Calculations on an O atom (bonded to 4 Zn; 3.42 Å from the defect) at interstitial H (charge +1; as a hydroxyl; nearest metals Zn at 2.3 Å, Zn at 2.4 Å, Zn at 2.5 Å, In at 2.6 Å and Zn at 2.7 Å) in amorphous In-Zn oxide (In:Zn = 1:2) with LAK on r2SCAN geometries (remark: such values missed their lab check; a learned potential made the glass; includes a lasting rearrangement of the glass) yield a quadrupole coupling C_Q of ¹⁷O of 2.05 MHz. Calculations on an O atom (bonded to 2 In, 1 Ga and 1 Zn at 2.00 to 2.29 Å) in a-In–Ga–Zn–O with cation ratio In:Ga:Zn = 3:1:1 (defect-free, melt-quenched sample 8) with r2SCAN (remark: such values missed their lab check; a learned potential made the glass) yield a quadrupole coupling C_Q of ¹⁷O of 2.62 MHz and a field-gradient asymmetry η of 0.36. Calculations on an O atom (bonded to 3 In; 3.53 Å from the defect) at an O vacancy with one H 2.7 Å away (charge -1; as H on metal; the missing O was bonded to 3 In; the metals nearest to the vacant site are Ga at 1.6 Å, In at 2.1 Å, In at 2.1 Å, In at 2.2 Å and In at 3.9 Å) in a-In–Ga–Zn–O with cation ratio In:Ga:Zn = 10:1:1 with HSE06 on r2SCAN geometries (remark: such values missed their lab check; a learned potential made the glass; it may ionize in a larger cell; metals trap two of the electrons, and in HSE06 such forms are almost never as stable as charge +1) yield a quadrupole coupling C_Q of ¹⁷O of -4.72 MHz. With r2SCAN, we obtain for an O atom (bonded to 2 Ga and 1 Zn; to 2 Ga and 2 Zn without the defect; 3.90 Å from the defect) at an O vacancy holding one H (charge -1; as H on metal; the missing O was bonded to 1 Ga and 3 Zn; nearest metals Zn at 1.3 Å, Ga at 1.7 Å, Zn at 2.0 Å, Zn at 2.1 Å and Zn at 3.2 Å) in amorphous Ga-Zn oxide (Ga:Zn = 1:2) (remark: such values missed their lab check; a learned potential made the glass; it may ionize in a larger cell; metals trap two of the electrons, and in HSE06 such forms are almost never as stable as charge +1) a quadrupole coupling C_Q of ¹⁷O of 4.71 MHz and a field-gradient asymmetry η of 0.33.